rVV10 gives Co4Pd3 in C2/m (remark: doubtful: it includes the strain energy of another functional's geometry) a ΔHf of 0.1 eV per atom.
MACE-MPA-0+D3(BJ) (machine-learned potential) gives Sn2AsPCl2 in Pm a ΔHf of -0.5 eV per atom.
SevenNet-l3i5 (machine-learned potential) gives CsAuBr3 perovskite in I4/mmm a ΔHf of -1.0 eV per atom.
optB88-vdW predicts that a free-standing 2D crystal of MoReS2Se2 in Cm (layer number N = 1) (remark: doubtful: it includes the strain energy of another functional's geometry) has a ΔHf of -0.5 eV per atom.
AM05 gives ZrAl2Ru3 in P-3m1 (remark: doubtful: it includes the strain energy of another functional's geometry) a ΔHf of -0.6 eV per atom.
LAK predicts that a sheet of In2TeSe (remark: doubtful: it includes the strain energy of another functional's geometry) has a ΔHf of -0.6 eV per atom.
PBEsol gives Cd2Zn2S3Se in Pm a ΔHf of -0.7 eV per atom.
PBEsol predicts that a free-standing 2D crystal of Hf2Zr2S4Te3Se has a ΔHf of -1.3 eV per atom.